Calculated properties

[HSE06] PbCdOCl2 in P21/c: computed band gap = 4.4 eV
[r2SCAN] As2F4Mn2Sr3 in No. 166: magnetic moment = 0.0 μB/atom
[r2SCAN] S4SnYb2 in No. 65: formation energy = -1.6 eV/atom
[r2SCAN] cadmium metaborate (CdB2O4) in No. 82: volume = 9 Å³/atom
[r2SCAN+rVV10] CsZnSb2 in P4/nmm: formation energy = -0.3 eV/atom
[PBE] Mn4W3O13 in P-43m: volume = 31 Å³/atom
[r2SCAN+rVV10] Br2Ca3Co2O5 in No. 139: magnetic moment = 0.0 μB/atom
[PBE] BeCsF3 in No. 62: magnetic moment = 0.0 μB/atom
[r2SCAN+rVV10] Al5Cs2F17 in No. 65: formation energy = -3.8 eV/atom
[PBE] silver metavanadate (AgVO3) in No. 67: formation energy = -1.7 eV/atom
[r2SCAN] beta-calcium: spin polarisation of the current, negative for the minority spin = 0.0 %
[r2SCAN+rVV10] F4PdPo in No. 5: formation energy = -1.7 eV/atom
[r2SCAN] Ca2SiSe4 in Pnma: computed band gap = 2.9 eV
[r2SCAN+U] CuF6K2Mo in No. 14: formation energy = -2.6 eV/atom
[r2SCAN] GaO6SbSr2 in No. 148: volume = 12 Å³/atom
[r2SCAN] Li4O5U in No. 87: computed least direct gap = 2.39 eV
[r2SCAN+U] hexagonal rubidium hexafluoromanganate(IV): density = 3.89 g/cm³ [expt.: density 3.98 g/cm³ (hexagonal, K2MnF6 type, X-ray density)]
[r2SCAN+rVV10] Ag2KS4V in No. 121: Debye mean of the sound speeds = 1.91 km/s, highest sound speed in any direction = 4.68 km/s, lowest sound speed in any direction = 1.38 km/s, acoustic impedance of a polycrystal = 15.2 MRayl, least lattice thermal conductivity at 300 K by Cahill's model = 0.48 W/(m K)
[PBE] B2Be3Si in No. 122: density = 2.46 g/cm³, energy above competing phases = -28 meV/atom, cohesive energy = 4.76 eV/atom
[r2SCAN] C2VW in No. 187: density = 11.02 g/cm³, energy above competing phases = 30 meV/atom, cohesive energy = 7.33 eV/atom, states at Fermi level = 0.22 per eV per atom
[r2SCANh] CsRu2Se3 in No. 63: formation energy = -0.7 eV/atom
[r2SCAN] Ti2MoIn in F-43m: magnetic moment = 0.1 μB/atom
[r2SCAN] Be4C3Re2 in No. 194: volume = 8 Å³/atom
[r2SCAN] Ba4O9Rb2Si2 in No. 12: magnetic moment = 0.0 μB/atom